Computed values

When the reaction [C2H3O2]* + Mo(cht)(CO)3 → [C2H3O2]Mo(cht)(CO)2* + CO (Mo(cht)(CO)3 = tricarbonyl(cycloheptatriene)molybdenum) at a full inhibitor layer of acetic acid (bound by AcOH + OH* → C2H3O2* + H2O; 3.4 per nm²) on amorphous SiO2 with 4.1 OH per nm² (1.45 nm² cell, gas at 10 Pa) is calculated with transition-state theory on ωB97M-V//r2SCAN+rVV10 (remark: not checked against measurements; one patch of a glass that a learned potential made; the slab has a lower form; with estimated vibrations), the Arrhenius activation energy of desorption of the gaseous product (250 °C) is 0.17 eV and the log10 of the rate constant of desorption of the gaseous product in s⁻¹ (250 °C) is 12.0.